| formula | symmetry | system | theory | remark | result |
|---|---|---|---|---|---|
| MnGaSn | I4/mmm | (001) surface, 18.3 Å film | HSE | - | total magnetic moment per atom 1.17 μ_B/atom |
| AgAl₄Au₃O₈ | Imm2, orthorhombic | - | GGA-PBEsol | - | formation energy referenced to the P63/mmc phases of AgAlO₂ and AuAlO₂ -7.177 meV/atom |
| V2Al3 | C2/m | neutral Al-on-V antisite, 30-atom cell, V-rich | r²SCAN | - | defect formation energy 1.19 eV |
| CuHfPd₂ | Pmmn, orthorhombic | Hf-site Ti (Ti_Hf), 1 in 8 | r2SCAN+SOC | doubtful: it includes the strain energy of another functional's geometry | energy of substitution 0.51 eV |
| Ga₃N₅Sr₃ | P-1, triclinic | - | HSE | - | calculated width of the largest electronic gap close to E_F 2.583 eV; calculated highest occupied to lowest unoccupied eigenvalue gap 2.583 eV |
| K2BaTa3O9 | P-3m1 | Nb substituting for Ta (site 2 of 2), 1 in 6 | PET-OMAD-S (machine-learned potential) | - | energy of substitution 0.51 eV |
| Ni₅PPt₆ | Immm, orthorhombic | (010) surface plane, 10.4 Å film | r2SCAN+rVV10 | doubtful: it includes the strain energy of another functional's geometry | surface energy per unit area 2.56 J/m2 |
| Au₆RhZr₂ | C2/m, monoclinic | - | vdW-DF2 | doubtful: it includes the strain energy of another functional's geometry | E_form -0.27 eV atom⁻¹ |